Computed values

Crystal  Space group  System  Functional  Remark  Result
ZrRu2Si  Fm-3m  at 3 GPa  DFT-PBEsol  without LO-TO splitting  maximum zone-center phonon frequency (no LO-TO splitting) 267 cm^-1
Ge7Si3  Imm2  -  DFT (r2SCAN)  -  average volume per atom 22 Å³/atom
zincblende Si0.5Ge0.5  -  +1% uniaxial strain along [110], other dimensions held  MS0  -  elastic strain energy 1.035 meV/atom; σ (uniaxial, tension positive) 1.736 GPa
Mg5CdO6  P-6m2  -  mBJ  -  median optical transition energy 12.62 eV
Cr2Mn3Al  P4/mmm  -  DFT-PBEsol  -  average volume per atom 11 Å³/atom
Zn3Cd2S2Te3  Cm  -  hybrid DFT (HSE06)  -  average nearest-neighbor distance around Cd (CN = 4) 2.694 Å; average nearest-neighbor distance around Zn (CN = 4) 2.565 Å
Pd7In  Fm-3m  -  DFT (r2SCAN)  -  ρ_calc 11.58 g/cc; ⟨d_NN⟩ 2.793 Å; length of lattice vector a 7.901 Å; mean Pd-site bond distance (CN = 12) 2.793 Å
Al3PSb2  Imm2  +1.5% biaxial strain in the (001) plane  DFT-PBEsol  -  lowest zone-centre optic mode frequency (negative when imaginary) 64.57 cm^-1; average lattice thermal conductivity at 300 K 28.63 W/(m·K); lattice thermal conductivity (κ_xx + κ_yy + κ_zz)/3 at 300 K with one isotope per element 29.31 W/(m·K)